First-principles data

Crystal, Symmetry, Theory, Density of states within about 0.2 eV of the Fermi level [states/eV per atom]
trigonal Ge7Pb, No. 156, r²SCAN+SOC, 0.119